Computed values

HSE06+D3 predicts that Ge2H6Zn (P21/c) has a theoretical minimum direct band gap of 3.886 eV.
vdW-DF gives As3CsMg2Pb2 (Pmmm) a density of electronic states g(E) within roughly 0.2 eV on either side of the Fermi level of 0.112 states/eV per atom.